DFT results

DD-PBE0 on HSE06 geometries predicts that the Ti-Cl pair (Ti_{Si}–Cl_{C}) in 4H-SiC [P63mc] (4H polytype, charge +2, spin 1/2, on the quasi-cubic site of C and the quasi-cubic site of Si, about Cs symmetry, nucleus: Cl with 3 Si at 2.28 to 2.31 Å and 1 Ti at 2.42 Å, part of the defect, 2.42 Å from the atom with the most spin) (remark: rough, as it's sensitive to the k-mesh; the isotropic part lacks core polarization) has an isotropic part of the ³⁵Cl hyperfine interaction of -6.63 MHz and a ³⁵Cl dipolar hyperfine constant T (A∥ = a_iso + 2T) of -0.35 MHz.